Computed values

With r²SCAN + one-dimensional multiphonon theory with HSE06 coupling, we obtain for P on O's site in InGaZnO4 (P2/m) (with its cations ordered, on the O site with 3 In + 1 Zn neighbours at a mean 2.12 Å, net spin 1 μB at charge +6 and 0 μB at charge +5) (remark: it has rearranged away from the named sites; one charge is never the lowest (negative U); an unsure charge correction; one charge would lose its carrier to a band; other routes probably dominate; such values missed their lab check badly, and real capture can be far faster) a direct multiphonon capture cross-section at 300 K (electron capture at charge +6) of 5.7e-20 cm².

With r²SCAN + one-dimensional multiphonon theory with HSE06 coupling, we obtain for the point defect W$_{i}$ in 4H-carborundum (P6$_3$mc, no. 186) (net magnetization 1 μB (q = +1), 0 μB (q = 0)) (remark: from an extrapolated curve; other routes probably dominate; such values missed their lab check badly, and real capture can be far faster) a direct multiphonon capture cross-section at 300 K (hole capture at charge 0) of 1.1e-22 cm².

Calculations on Os on Si's site in β-Si3N4 (P63/m) (net spin 1 μB at charge -1 and 0 μB at charge -2, in a metastable form at charge -1) with DD-r²SCAN + one-dimensional multiphonon theory with HSE06 coupling (remark: one charge is never the lowest (negative U); the spin is unsure; from an extrapolated curve; other routes probably dominate; such values missed their lab check badly, and real capture can be far faster) yield a direct multiphonon capture cross-section at 300 K (hole capture at charge -2) of 7.9e-20 cm².

With DD-r²SCAN + one-dimensional multiphonon theory with HSE06 coupling, we obtain for H$_{i}$-La$_{Hf}$ in monoclinic hafnium(IV) oxide (P2$_1$/c, no. 14) (spin magnetic moments of 1 and 0 μB in charge states -1 and -2, respectively, metastable in charge state -1) (remark: one charge is never the lowest (negative U); the host also self-traps holes; from an extrapolated curve; other routes probably dominate; near or past the s-wave limit, so it only shows fast capture; depends on where the coupling is taken; such values missed their lab check badly, and real capture can be far faster) a direct multiphonon capture cross-section at 300 K (hole capture at charge -2) of 2.8e-18 cm².

Calculations on Vac$_{Si}$-Te$_{Si}$ in diamond cubic elemental silicon (net magnetization 1 μB (q = +1), 2 μB (q = 0)) with r²SCAN + one-dimensional multiphonon theory with HSE06 coupling (remark: the spin is unsure; the carrier changes its orbital on the way; from an extrapolated curve; other routes probably dominate; such values missed their lab check badly, and real capture can be far faster) yield a direct multiphonon capture cross-section at 300 K (electron capture at charge +1) of 2.4e-16 cm².

Calculations on Vac$_{N}$-Sc$_{Ga}$ in wurtzite gallium mononitride (spin magnetic moments of 0 and 1 μB in charge states +3 and +2, respectively, metastable in charge state +3) with HSE06 + one-dimensional multiphonon theory (remark: the pair isn't bound at some charges; the repulsion is overstated; such values missed their lab check badly, and real capture can be far faster) yield a direct multiphonon capture cross-section at 300 K (hole capture at charge +2) of 8.8e-21 cm², a direct multiphonon capture cross-section at 150 K (hole capture at charge +2) of 4.9e-23 cm², a direct multiphonon capture cross-section at 450 K (hole capture at charge +2) of 8.4e-20 cm², a direct multiphonon capture coefficient at 300 K (hole capture at charge +2) of 8.9e-14 cm³/s and an activation energy of the capture cross-section near 300 K (hole capture at charge +2) of 0.16 eV.

With DD-r²SCAN + one-dimensional multiphonon theory with HSE06 coupling, we obtain for the point defect Vac$_{O}$ in α-quartz silicon(IV) oxide (P3$_2$21, no. 154) (spin magnetic moments of 1 and 0 μB in charge states +1 and 0, respectively, metastable in charge state +1) (remark: one charge is never the lowest (negative U); from an extrapolated curve; such values missed their lab check badly, and real capture can be far faster) a direct multiphonon capture cross-section at 300 K (hole capture at charge 0) of 3.4e-18 cm².

With HSE06 + one-dimensional multiphonon theory, we obtain for the point defect Vac$_{N}$ in sinoite (disilicon dinitride oxide) (net magnetization 0 μB (q = +1), 1 μB (q = 0)) (remark: the same atoms are lower as another defect; depends on where the coupling is taken; such values missed their lab check badly, and real capture can be far faster) a direct multiphonon capture cross-section at 300 K (hole capture at charge 0) of 3.6e-21 cm², a direct multiphonon capture cross-section at 150 K (hole capture at charge 0) of 1.3e-21 cm², a direct multiphonon capture cross-section at 450 K (hole capture at charge 0) of 1.2e-20 cm², a direct multiphonon capture coefficient at 300 K (hole capture at charge 0) of 2.7e-14 cm³/s and an activation energy of the capture cross-section near 300 K (hole capture at charge 0) of 0.06 eV.

With DD-r²SCAN + one-dimensional multiphonon theory with HSE06 coupling, we obtain for the point defect Ir$_{Ga}$ in CuAu-type In$_{0.5}$Ga$_{0.5}$As (net magnetization 0 μB (q = +2), 1 μB (q = +1)) (remark: from an extrapolated curve; other routes probably dominate; such values missed their lab check badly, and real capture can be far faster) a direct multiphonon capture cross-section at 300 K (electron capture at charge +2) of 4.4e-21 cm².

With HSE06 + one-dimensional multiphonon theory, we obtain for the point defect Au$_{i}$ in α-aluminum(III) oxide (net magnetization 1 μB (q = +2), 0 μB (q = +1)) (remark: the same atoms are lower as another defect; it has rearranged away from the named sites; from an extrapolated curve; such values missed their lab check badly, and real capture can be far faster) a direct multiphonon capture cross-section at 300 K (hole capture at charge +1) of 1.4e-23 cm², a direct multiphonon capture cross-section at 450 K (hole capture at charge +1) of 1.2e-22 cm², a direct multiphonon capture coefficient at 300 K (hole capture at charge +1) of 1.1e-16 cm³/s and an activation energy of the capture cross-section near 300 K (hole capture at charge +1) of 0.13 eV.

With r²SCAN + one-dimensional multiphonon theory with HSE06 coupling, we obtain for the point defect S$_{O}$ in monoclinic zirconium(IV) oxide (3-coordinate O site, mean O–Zr bond length 2.09 Å, spin-only moments 0 μB (charge +2) and 1 μB (charge +1)) (remark: it has rearranged away from the named sites; one charge is never the lowest (negative U); the carrier changes its orbital on the way; from an extrapolated curve; other routes probably dominate; such values missed their lab check badly, and real capture can be far faster) a direct multiphonon capture cross-section at 300 K (electron capture at charge +2) of 1.2e-14 cm².

Calculations on the point defect Te$_{O}$ in beta-gallium sesquioxide (C2/m, no. 12) (3-coordinate O site, mean O–Ga bond length 1.91 Å, spin-only moments 1 μB (charge +3) and 0 μB (charge +2)) with HSE06 + one-dimensional multiphonon theory (remark: one charge is never the lowest (negative U); other routes probably dominate; such values missed their lab check badly, and real capture can be far faster) yield a direct multiphonon capture cross-section at 300 K (electron capture at charge +3) of 3.6e-23 cm², a direct multiphonon capture cross-section at 150 K (electron capture at charge +3) of 3.6e-24 cm², a direct multiphonon capture cross-section at 450 K (electron capture at charge +3) of 3.1e-22 cm², a direct multiphonon capture coefficient at 300 K (electron capture at charge +3) of 8.1e-16 cm³/s and an activation energy of the capture cross-section near 300 K (electron capture at charge +3) of 0.12 eV.

With HSE06 + one-dimensional multiphonon theory, we obtain for the point defect N$_{Al}$ in 2H-aluminium nitride (spin magnetic moments of 0 and 1 μB in charge states 0 and -1, respectively, metastable in charge state -1) (remark: a lower electronic state was found; such values missed their lab check badly, and real capture can be far faster) a direct multiphonon capture cross-section at 300 K (electron capture at charge 0) of 3.7e-14 cm², a direct multiphonon capture cross-section at 150 K (electron capture at charge 0) of 5.2e-14 cm², a direct multiphonon capture cross-section at 450 K (electron capture at charge 0) of 2.9e-14 cm², a direct multiphonon capture coefficient at 300 K (electron capture at charge 0) of 7.8e-07 cm³/s and an activation energy of the capture cross-section near 300 K (electron capture at charge 0) of -0.01 eV.

Calculations on interstitial N in wurtzite ZnO (P63mc) (net spin 2 μB at charge +1 and 1 μB at charge 0) with HISS + one-dimensional multiphonon theory with HSE06 coupling (remark: such values missed their lab check badly, and real capture can be far faster) yield a direct multiphonon capture cross-section at 300 K (hole capture at charge 0) of 1.7e-19 cm².

With DD-r²SCAN + one-dimensional multiphonon theory with HSE06 coupling, we obtain for the point defect Vac$_{As}$ in zincblende gallium monoarsenide (F$\bar{4}$3m, no. 216) (net magnetization 1 μB (q = 0), 0 μB (q = -1)) (remark: one charge is never the lowest (negative U); one vibration describes it poorly; from an extrapolated curve; other routes probably dominate; near or past the s-wave limit, so it only shows fast capture; such values missed their lab check badly, and real capture can be far faster) a direct multiphonon capture cross-section at 300 K (hole capture at charge -1) of 5.3e-15 cm².